According to HSE06 hybrid DFT, $\mathrm{Mg_{Ti}}$-$\mathrm{Mg_{Ti}}$ in rutile TiO$_2$ (charge -1, spin 1/2, about C1 symmetry, nucleus: Ti with 6 O at 1.80 to 2.16 Å, 2.16 Å from the atom with the most spin) (remark: this charge is never the stable one) has an isotropic part of the ⁴⁷Ti hyperfine tensor of 1.29 MHz, a ⁴⁷Ti anisotropic hyperfine coupling b (A∥ = a + 2b) of -0.05 MHz, a ⁴⁷Ti quadrupolar coupling constant of -43.6 MHz, a η$_Q$ of 0.31, an atomic spin population (Voronoi partitioning) of -0.006 electrons and an integrated p spin density inside the atomic PAW sphere of -0.001 electrons.